r²SCAN run on Ba2CaSn2O7 (I4/mmm), at 10 GPa finished: atomic volume = 14 A^3/atom
PBE0-1/3 run on Ir8Te5S7 (P1), +2.4% biaxial strain in the (001) plane, other dimensions held (remark: doubtful) finished: calculated lowest direct bandgap = 1.623 eV, median optical transition energy = 4.243 eV